Calculated properties

transition-state theory on r2SCAN+rVV10 gives the reaction O-H* + HfCl4 → O-HfCl3* + HCl at a full inhibitor layer of trimethoxy(phenyl)silane (bound by SiPh(OMe)3 + H* → SiC8H11O2* + CH4O; 2.1 per nm²), less one molecule per cell, on amorphous SiO2 with 4.1×10¹⁴ OH/cm² (surface cell area 1.45 nm², p = 10 Pa) (remark: not checked against measurements; one patch of a glass that a learned potential made; the reference layer relaxed to a lower form; the slab has a lower form; with estimated vibrations) an Arrhenius Ea of the reaction from the adsorbed state at 250 °C of 0.59 eV, a log10(ν / s⁻¹) of the reaction out of the adsorbed state at 250 °C of 13.1, a log k (base 10, k in s⁻¹) for the surface reaction from the adsorbed state at 250 °C of 7.5, a log10 of the reverse rate constant in s⁻¹ at 250 °C of 10.6, an Ea,des of the gaseous product at 250 °C (Arrhenius) of 0.37 eV and a log10 of the product desorption prefactor in s⁻¹ (250 °C) of 15.6.